Q: What does DFT-PBEsol give for Si substituting for Al in LiRhAl2 [Fm-3m] (1 in 16)?
A: The density of states within about 0.4 eV of the Fermi energy is 0.362 states/eV per atom.

Q: What does DFT-r2SCAN give for Co3PdSi4 [R3] (remark: doubtful)?
A: The density of states within about 0.4 eV of the Fermi energy is 0.342 states/eV per atom.

Q: What does DFT (LDA) give for Hg3Li [P6_3/mmc, hexagonal]?
A: The density of states within about 0.4 eV of the Fermi energy is 0.270 states/eV per atom.

Q: What does DFT (LDA) give for Mn_{Fe} in CuAl2-type FeZr2 (1 in 8)?
A: The density of states within about 0.4 eV of the Fermi energy is 1.125 states/eV per atom.

Task: estimate the DFT-PBEsol result for Mo_{Hf}^0 in MoHfN2 [P-6m2, hexagonal] (32-atom cell).
Answer: density of states within about 0.4 eV of the Fermi energy 0.452 states/eV per atom

Task: estimate the RPBE result for CoFeB [Ima2, orthorhombic].
Answer: density of states within about 0.4 eV of the Fermi energy 0.778 states/eV per atom, spin polarization P close to the Fermi level -32.31 % and maximum atom-resolved spin moment 2.038 Bohr magnetons

Task: estimate the DFT-PBE result for Al_{i}^0 in Al2SrSi2 [P-3m1, trigonal] (30-atom cell) (remark: doubtful).
Answer: density of states within about 0.4 eV of the Fermi energy 0.188 states/eV per atom

Task: estimate the LAK result for BiSnCuAu [Pmm2, orthorhombic].
Answer: density of states within about 0.4 eV of the Fermi energy 0.408 states/eV per atom

Q: What does DFT-r2SCAN give for AlB2-type VB2 [P6/mmm]?
A: The density of states within about 0.4 eV of the Fermi energy is 0.372 states/eV per atom.

Q: What does DFT-PBEsol give for Sb_{Ge} (site 3 of 4) in Ge4Si3C3 [Cm, monoclinic] (1 in 12)?
A: The density of states within about 0.4 eV of the Fermi energy is 0.184 states/eV per atom.

Task: estimate the DFT-PBE result for V_{Zn}^0 in ZnTiTe4 [P2/m, monoclinic] (24-atom cell).
Answer: density of states within about 0.4 eV of the Fermi energy 0.523 states/eV per atom

Q: What does DFT-PBEsol give for Sr3Ta2NbO9 [P-3m1]?
A: The density of states within about 0.4 eV of the Fermi energy is 0.223 states/eV per atom and the formation energy referenced to the Pm-3m phases of SrTaO3 and SrNbO3 is -6.798 meV per atom.

Q: What does DFT-PBEsol give for iron(II,III) oxide (Fe3O4) [F-43m, cubic]?
A: The density of states within about 0.4 eV of the Fermi energy is 0.774 states/eV per atom, the spin polarization P close to the Fermi level is -31.57 % and the maximum atom-resolved spin moment is 3.411 Bohr magnetons.
When Fe3O4 (Fd-3m) is measured, the ordered moment is 3.6 μB (single crystal, for Fe, 298 K, B (octahedral) site, possibly 1.2% Ti, room temperature uncertain).

Q: What does DFT-PBE give for CaPd5Se [P4/mmm, tetragonal]?
A: The density of states within about 0.4 eV of the Fermi energy is 0.368 states/eV per atom.

Q: What does PW91 give for Ge_{Si} in NbSiAs [P4/nmm, tetragonal] (1 in 8)?
A: The density of states within about 0.4 eV of the Fermi energy is 0.239 states/eV per atom.

Q: What does rev-vdW-DF2 give for Te_{S}^0 in HfWS2Te2 [P-6m2, hexagonal] (24-atom cell)?
A: The density of states within about 0.4 eV of the Fermi energy is 0.458 states/eV per atom.

Task: estimate the GFN1-xTB (tight binding) result for Ge3Si2C [P3m1].
Answer: density of states within about 0.4 eV of the Fermi energy 0.149 states/eV per atom

Task: estimate the LAK result for a neutral N interstitial in V2NbN3 [P-6m2] (24-atom cell).
Answer: density of states within about 0.4 eV of the Fermi energy 0.254 states/eV per atom

Q: What does DFT-PBE give for Nb_{Pt}^0 in Cr3Si-type PtNb3 (32-atom cell)?
A: The density of states within about 0.4 eV of the Fermi energy is 0.954 states/eV per atom.

Q: What does DFT (LDA) give for v_{Te}^0 (site 2 of 3) in VMoSTe3 [P3m1, trigonal] (24-atom cell) (remark: doubtful: the average over energy may be far from the value at the Fermi level itself, and can even change the other way)?
A: The density of states within about 0.4 eV of the Fermi energy is 0.471 states/eV per atom.

Task: estimate the DFT-PBEsol result for AgAl [P4/mmm, tetragonal].
Answer: density of states within about 0.4 eV of the Fermi energy 0.360 states/eV per atom, direction-averaged ω_p 8.375 eV, intraband plasma frequency ω_p (E ∥ ab) 8.370 eV, intraband plasma frequency ω_p (E ∥ c) 8.386 eV, product of resistivity and electron mean free path, averaged over directions 8.009 10⁻¹⁶ Ω m² and bulk resistivity × MFP, basal plane 7.863 10⁻¹⁶ Ω m²

Task: estimate the WC result for RuScP [P-62m, hexagonal].
Answer: density of states within about 0.4 eV of the Fermi energy 0.369 states/eV per atom

Task: estimate the SCAN result for NiRuSi4 [P4/mmm, tetragonal].
Answer: density of states within about 0.4 eV of the Fermi energy 0.338 states/eV per atom

Task: estimate the PBE+D4 result for ordered Ba0.5Sr0.5 [Pm-3m, cubic].
Answer: density of states within about 0.4 eV of the Fermi energy 1.428 states/eV per atom, G_VRH 4.09 GPa, polycrystalline Young's modulus (Hill) 10.72 GPa, ΔE_mix vs. Im-3m Sr and Im-3m Ba -3.559 meV per atom and Hill-averaged Poisson ratio 0.310